DFT results

Compound, Case, Method, Remark, Isotropic component of the ¹⁷O hyperfine tensor [MHz], Principal value of A(¹⁷O) with the smallest magnitude [MHz], Intermediate-magnitude principal component of the oxygen-17 hyperfine interaction [MHz], Principal value of A(¹⁷O) with the largest magnitude [MHz]
InGaZnO4 in the amorphous state, "O atom (neighbours Ga at 1.88 Å (which has 4 O), Zn at 2.03 Å (4 O), In at 2.24 Å (5 O), In at 2.30 Å (5 O); 3.74 Å from the defect) at an O vacancy holding two H (charge +1; as H2; the missing O was bonded to 2 In and 1 Ga; nearest metals In at 2.1 Å, Ga at 2.3 Å, In at 3.0 Å, Ga at 3.7 Å and Ga at 3.8 Å)", DFT-r2SCAN, not checked against measurements; a learned potential made the glass; it may ionize in a larger cell; this form is never the stable one in HSE06, -68.5, -63.0, -63.1, -79.5